Computed values

r2SCAN run on Li2CdSiS4 [C2] finished: theoretical density = 2.79 g/cm³, ΔE vs. competing phases = 41 meV per atom, cohesive energy per atom = 3.68 eV per atom; vs experiment: Li2CdSiS4 (orthorhombic, Pmn21): density = 2.88 g/cm³ (X-ray density)
r2SCAN+rVV10 run on Rb2CuVTe4 [Fddd], (013) face finished: surface energy = 0.26 J/m2
PBEsol run on BiVO4 [I4_1/acd] finished: theoretical density = 6.40 g/cm³, ΔE vs. competing phases = 27 meV per atom; vs experiment: BiVO4 (pucherite, Pbcn): density = 6.57 g/cm³ (calculated from X-ray cell)
r2SCAN run on SiB2S [I-42d], (100) face finished: VBM depth below vacuum = 5.10 eV
r2SCAN run on Ti9N11 [P4/mmm] finished: net magnetic moment μ = 0.00 Bohr magnetons per atom
r2SCAN run on PtGe3O8 [P-421m], (201) surface finished: surface energy = 1.40 J/m2
HSEsol run on Ag16BiAl7B8Se32 [P-4] finished: calculated energy band gap = 1.83 eV
r2SCAN run on HfZr3C4 [Pm-3m] finished: theoretical density = 8.03 g/cm³, ΔE vs. competing phases = 4 meV per atom, cohesive energy per atom = 7.76 eV per atom, electronic DOS g(EF) = 0.12 per eV per atom
r2SCAN run on Zr5AgIn2 [I4/mcm] finished: B0 = 104 GPa
r2SCAN run on BaPt63 [Fm-3m] finished: B0 = 245 GPa
r2SCAN+rVV10 run on Ni5PtZn2 [I4/mmm], (101) face finished: surface energy = 2.04 J/m2
r2SCAN+U run on Ba15AgCu8W8O48 [Pmm2] finished: calculated energy band gap = 0.45 eV
r2SCAN run on Ti3Ge [I4/mmm] finished: theoretical density = 5.55 g/cm³, ΔE vs. competing phases = 82 meV per atom, cohesive energy per atom = 4.90 eV per atom, electronic DOS g(EF) = 0.68 per eV per atom
r2SCAN run on Ag3Ge5As4P2 [I-42m], (101) face (remark: may be polar) finished: surface energy = 0.87 J/m2
r2SCAN run on LaAl3C3 [P6_3/mmc], (10-10) face finished: VBM depth below vacuum = 3.55 eV
r2SCAN+rVV10 run on RhTeBr [Pmmn] finished: net magnetic moment μ = 0.00 Bohr magnetons per atom